Simulation summary

1. Ca-Mg-In compound Ca3Mg3In2 (P-62m): r²SCAN energy of formation -0.26 eV/atom
2. cadmium mercury beryllium telluride (CdHg2BeTe4) (I-4): MACE-MPA-0 (machine-learned potential) volume 32.9 Å³/atom
3. TaSn3S4Se4 (P3m1): HSE06+D3(BJ) density of states within about 0.4 eV of the Fermi level 0.202 states/eV per atom
4. L12 Au3Cu: HISS calculated band gap 0.00 eV; vs measured: band gap 0 eV (ordered L1_2, metallic, no gap)
5. Cr-Fe compound CrFe4 (I4/mmm): PET-OMat-S (machine-learned potential) elastic constant C44 111.0 GPa, Poisson's ratio (Hill average) 0.262, longitudinal speed of sound in a polycrystal 5.562 km/s, transverse speed of sound in a polycrystal 3.159 km/s, elastic Debye temperature 464.6 K
6. Ba-Zn-In compound Ba4ZnIn (P4/mmm): optB88-vdW volume 43.7 Å³/atom
7. CsO2Cl (C2/c): GGA-PBEsol (remark: doubtful) density 3.072 g/cm³, lattice constant a 7.438 Å, lattice constant b 7.659 Å, lattice constant c 8.041 Å, β of the conventional cell 109.0 °
8. Mg2AsCl (P4/mmm): HSE06 volume 20.2 Å³/atom
9. Hf-Ta compound HfTa2 (P-62m): GAM energy of formation 0.28 eV/atom
10. ZnN2F2 (C2/m): HSE06+D3(BJ) volume 14.2 Å³/atom
11. Mn-Fe-Pd compound MnFePd (I4mm): GGA-PBEsol (remark: not the ground state; doubtful: the cells may be in different spin or electronic states, so their differences needn't come from the stated change) lowest optical phonon at the zone centre (negative if imaginary) 137.7 cm⁻¹
12. Zr2PdAl3 (R-3m), +1.5% uniaxial strain along [1-100]: r²SCAN density of states within about 0.2 eV of the Fermi level 0.869 states/eV per atom, energy relative to the unstrained cell 2.553 meV/atom, uniaxial stress, positive in tension 3.107 GPa
13. MgZn5S4Te2 (Cm), on the lattice of CdZn5S4Te2: HSE06 calculated smallest direct gap 1.968 eV
14. lutetium osmium aluminum boride (LuOs2Al2B) (P4/mmm): GGA-PBEsol (remark: doubtful) density of states within about 0.2 eV of the Fermi level 0.353 states/eV per atom
15. ZnMgO2 (Pmmn): r²SCAN+D3(BJ)-ATM mean electronic relative permittivity 3.745, long-wavelength refractive index (mean over directions) 1.935
16. NiPt (R-3m), +0.75% biaxial strain in the (10-10) plane: EAM (force field) energy relative to the unstrained cell 1.146 meV/atom, mean in-plane stress, positive in tension 1.921 GPa
17. VZr2Se3S3 (P1): HSE12s (remark: doubtful: it includes the strain energy of another functional's geometry) energy of mixing from VZr2S6 and VZr2Se6 in the P-31m structure -11.15 meV/atom
18. Y2CuZnSb2O2 (P-4m2): MACE-MPA-0 (machine-learned potential) elastic constant C44 17.75 GPa, Poisson's ratio (Hill average) 0.376, longitudinal speed of sound in a polycrystal 4.113 km/s, transverse speed of sound in a polycrystal 1.835 km/s, elastic Debye temperature 228.7 K
19. ordered PbS0.4Se0.6 (I4/mmm): GGA-PBEsol shear modulus (Hill average) 31.04 GPa, Young's modulus (Hill average) 78.59 GPa, elastic constant C11 95.62 GPa, elastic constant C12 58.70 GPa, elastic constant C13 13.25 GPa
20. cesium scandium telluride (CsScTe2) (P6_3/mmc): GGA-PBEsol (remark: without LO-TO splitting) top optical phonon 241 cm-1
21. AuCu2Zn (P4/mmm): WC density of states within about 0.2 eV of the Fermi level 0.307 states/eV per atom, mean Fermi velocity 9.840 10⁵ m/s
22. ordered AlP0.25As0.75 (Pmm2): PET-MAD-S 1.6 (machine-learned potential) elastic Debye temperature 413.0 K
23. titanium indium nitride (Ti3InN) (Pm-3m), -1% biaxial strain in the (001) plane: GGA-PBEsol volume 14.3 Å³/atom
24. yttrium hafnium zirconium arsenide (Y4Hf3ZrAs4) (C2/m): HISS volume 21.9 Å³/atom